Calculated properties

formula	space group	system	theory	remark	result
CoPt2Ni9	P-3m1	+1% biaxial strain in the (0001) plane, other dimensions held	PBEsol	-	near-Fermi-level density of states (DOS, window half-width ≈ 0.4 eV) 1.456 states/eV per atom; spin polarization near E$_F$ -59.77 %; largest atomic spin magnetic moment 1.899 μ_B; strain energy 3.970 meV/atom; mean in-plane normal stress in the tension-positive convention 5.379 GPa
InHgAgTe$_3$	P1, No. 1	Cm chemical order, 71% hetero-pairs	r2SCAN	-	calculated band gap E$_g$ 0.0 eV
C$_3$H$_9$ISn	P2$_1$/m, No. 11	-	LDA	-	average volume per atom 12 Å³ per atom
PtRhScMg	P$\bar{4}$2m, No. 111	-	LDA	-	near-Fermi-level density of states (DOS, window half-width ≈ 0.4 eV) 0.369 states/eV per atom
YRbO$_2$	R$\bar{3}$m, No. 166	sheared by +2.25% between the [11$\bar{2}$0] and [1$\bar{1}$00] axes	LDA	doubtful	CBM effective mass 0.55 m_e
AlGaPd$_2$Mg$_4$	P$\bar{6}$m2, No. 187	-	r2SCAN	-	calculated band gap E$_g$ 0.0 eV
CoPt$_7$	I4/mmm, No. 139	-	r2SCAN	not the ground state; doubtful: it includes the strain energy of another functional's geometry	E$_{form}$ -0.1 eV atom⁻¹
Hg$_6$Mg$_2$Sr	Immm, No. 71	-	HSE06	-	E$_{form}$ -0.3 eV atom⁻¹